Simulation summary

| Compound | Symmetry | System | Method | Remark | Result |
|---|---|---|---|---|---|
| the aqueous equilibrium [Mn(H2O)6]²⁺ + C2H6O7P2²⁻ ⇌ [Mn(C2H6O7P2)(H2O)4] + 2 H2O | - | ligand, in any protonation state: 1-hydroxyethane-1,1-diphosphonate | LC-ωPBE-D3(BJ)/SMD//B3LYP-D4 with no outer waters | the same calculation in ωB97M-V/SMD missed its lab check; the method's mean absolute error on like measurements is 8.8 log units | log10 of the binding constant at 25 °C 15.2 |
| CH2 adsorbed on Si-terminated CoSi2(111) precovered with 5.4 Cl per nm² | - | 1.12 nm² cell | rev-vdW-DF2 | the surface itself rearranges; the layer rearranges into a lower form than its reference | net Bader charge on the adsorbate -0.84 e; work function change on adsorption -0.06 eV; highest harmonic wavenumber of the adsorbate 3086 cm-1 |
| gas-phase reaction Hacac → CH3C(O)CHCCH2 + H2O | - | Hacac: acetylacetone (enol) | RPBE//PBE0-D3(BJ) | not checked against measurements | reaction enthalpy at 298 K 144.4 kJ/mol |
| monoclinic HfO2 | - | nickel at the hafnium position (Ni_{Hf}), charge -2, spin 1, about C1 symmetry, nucleus: Ni with 4 O at 1.97 to 2.20 Å, part of the defect and with the most spin | r2SCAN on HSE06 geometries | not checked against measurements | quadrupole coupling eQVzz/h of ⁶¹Ni 5.88 MHz |
| cubic Y2O3 | #206 | aluminum at the yttrium position (Al_{Y}), most stable configuration of each charge state | HSE06 | not checked against measurements | transition level above valence band (+1/0) 0.87 eV; pressure coefficient of the transition level's height above the valence band (+1/0) -11 meV/GPa; pressure coefficient of the transition level's depth below the conduction band (+1/0) 39 meV/GPa |
| diamond (C) | - | migration of the In_{C}–V_{C} pair, path: the lowest for long-range travel, charge +1 | DD-r2SCAN | - | migration barrier 11.3 eV |
| methylated amorphous SiO2 with 2.8 × 10¹⁴ Si-CH3/cm² and 1.4 × 10¹⁴ OH/cm² (SiOCH model) | - | full inhibitor layer of dichlorodimethylsilane (bound by SiMe2Cl2 + H* → SiC2H6Cl* + HCl), 1.45 nm² supercell, coverage of 0.7 molecules/nm² | r2SCAN+rVV10 | another form might fill its gaps; one patch of a glass that a learned potential made; the slab may have a lower form; this layer may not form | fraction of the surface covered by the molecules' van der Waals spheres 0.22; diameter of the widest opening 10.3 Å; mean height of the molecules' top atoms above the surface 3.2 Å |
| Si dangling bond (backed by two Si and one O) near the interface of SiO2 on Si(001) under 1.5% biaxial compression | - | 0.8 Å from interface 2 on the Si side | HSE06 | one site in one model | net spin moment (charge state +1) 0.00 μB; length of the Si atom's shortest bond, to O (charge state +1) 1.59 Å; intrinsic atomic orbital (IAO) charge of the Si atom (charge state +1) 0.90 e |
| 6-cation-layer free-standing (001) slab of C2/m θ-Al2O3 | - | hkl for a 11.8 × 2.9 × 5.6 Å cell, 2×1 in-plane cell, +2 H2O per face per 34 Å² | one-shot HSE06 on r2SCAN+rVV10 orbitals and geometries | not checked against measurements; sensitive to the arrangement of H; the k-mesh can miss a band edge | electron affinity (from the bulk band edge, mean of both faces) 1.22 eV |
| amorphous Ga-Zn oxide (Ga:Zn = 1:1) | - | O atom (bonded to 2 Ga and 1 Zn at 1.86 to 1.98 Å), defect-free, quenched sample 1 | r2SCAN with semicore states | such values missed their lab check; a learned potential made the glass | quadrupole coupling C_Q of ¹⁷O 5.07 MHz |
| F in place of one Mo atom 2.5 Å below the Mo(111) surface | - | F relaxes off the site | rev-vdW-DF2 | this method missed its lab check on pure metals; a host atom moved far off its site; metastable, as a structure with a displaced host atom lies over 1 eV lower | substitution energy (F taken from gaseous HF minus ½ H2, Mo returned to solid Mo) 3.45 eV; segregation energy (from the like site 5.2 Å deep, negative if this site is favored) -0.32 eV |
| the reaction H2* + I* → HI* + H* on Si-terminated hexagonal MoSi2(10-11) | - | - | harmonic transition-state theory on RPBE//rev-vdW-DF2 | the surface itself rearranges; DFT didn't follow the whole path | log10 of the forward rate constant in s⁻¹ (200 °C, per site at unit coverages) -2.7; log10 of the forward rate constant in s⁻¹ (300 °C, per site at unit coverages) -0.5; log10 of the forward rate constant in s⁻¹ (400 °C, per site at unit coverages) 1.0 |
| an O vacancy near the interface of SiO2 on Si3N4 | - | 0.4 Å into the amorphous SiO2 from interface 1, at a site bonded to 2 Si | HISS | one site in one model; not converged with the cell's size; the same calculation in HSE06 missed its lab check | transition level above valence band of amorphous Si3N4 (+2/0) 0.27 eV |
| gas-phase reaction SiCl3(NCO) → SiCl3 + NCO | - | - | ωB97M-V//PBE0-D3(BJ) | not checked against measurements | bond dissociation enthalpy at 298 K 496.1 kJ/mol; Gibbs energy of reaction at 298 K and 1 bar 449 kJ/mol; Gibbs energy of reaction at 500 K and 1 bar 415 kJ/mol; Gibbs energy of reaction at 700 K and 1 bar 381 kJ/mol |
| reaction Al(CH3CH(CH2)CH3)3I* + Cu* → Al(CH3CH(CH2)CH3)2I* + Cu(CH3CH(CH2)CH3)* on Al-terminated θ-CuAl2(001) | - | - | harmonic transition-state theory on RPBE//rev-vdW-DF2 | the saddle is only one stage's, and another may be higher; DFT didn't follow the whole path; the saddle is mainly another motion than the bond's breaking | log10 of the backward rate constant in s⁻¹ (300 °C, per site at unit coverages) 4.0 |
| LaScO3 perovskite | - | (111) film at 0% biaxial strain, space group Pnma, pseudocubic axes a ≤ b ≤ c | r2SCAN+rVV10 | this method missed its lab check; functionals give different space groups; r2SCAN+rVV10 missed a lab check of how strain shifts anatase's soft mode | soft-mode frequency along a 139 cm-1; soft-mode frequency along b 159 cm-1; soft-mode frequency along c 159 cm-1; soft-mode share of the ionic permittivity along a 0.59; soft-mode share of the ionic permittivity along b 0.28; soft-mode share of the ionic permittivity along c 0.28 |